Computed values

Q: What does r²SCAN give for Y4Bi3PS4 (I-42m)?
A: The volume per atom is 24.0 Å^3/atom.

Q: What does GGA-PBEsol give for Zr3Ir2RhGa3 (No. 189)?
A: The volume per atom is 16.7 Å^3/atom.

Task: estimate the GGA-PBEsol result for tetragonal strontium hafnium oxide (No. 140).
Answer: volume per atom 13.4 Å^3/atom

Q: What does GGA-PBEsol give for CaRhZn2 (Cmcm)?
A: The volume per atom is 18.0 Å^3/atom.

Task: estimate the GGA-PBEsol result for WPt12 (No. 204).
Answer: volume per atom 15.6 Å^3/atom

Task: estimate the PET-OMat-S (machine-learned potential) result for CaLaPdCu (No. 6).
Answer: volume per atom 24.7 Å^3/atom

Q: What does r²SCAN give for TiRhPtCu (No. 2)?
A: The volume per atom is 13.8 Å^3/atom.

Q: What does vdW-DF3-opt1 give for In2Hf2O7 (No. 12)?
A: The volume per atom is 14.9 Å^3/atom.

Q: What does r2SCAN+D3(BJ) give for Ti2Nb2CN3 (No. 123)?
A: The volume per atom is 10.2 Å^3/atom.

Task: estimate the Stillinger-Weber (force field) result for ZnCd4S4Se (P1).
Answer: volume per atom 24.4 Å^3/atom

Q: What does r²SCAN give for Ca2RuH6 (No. 225)?
A: The volume per atom is 10.3 Å^3/atom.

Task: estimate the HSE06 result for CdHg2STe2 (No. 36).
Answer: volume per atom 31.8 Å^3/atom

Task: estimate the PET-OMat-S (machine-learned potential) result for PbCdSTe (No. 160).
Answer: volume per atom 27.7 Å^3/atom

Task: estimate the r2SCAN+rVV10 result for VZn3Pt5 (No. 44) (remark: doubtful: the cells may be in different spin or electronic states, so their differences needn't come from the stated change).
Answer: volume per atom 14.3 Å^3/atom

Task: estimate the r²SCAN result for NbCo (No. 10).
Answer: volume per atom 13.9 Å^3/atom

Task: estimate the r²SCAN result for NiAu4 (No. 87).
Answer: volume per atom 16.2 Å^3/atom